Calculated properties

[r²SCAN] Co2Pt, (001) thin film, ~11 Å thick, outermost Co replaced by Ni: net magnetic moment μ = 1.24 Bohr magnetons per atom
[r²SCAN] neptunium(IV) chloride (110) surface (I41/amd), film thickness 11.6 Å (remark: doubtful: the cell isn't fully relaxed): net magnetic moment μ = 0.42 Bohr magnetons per atom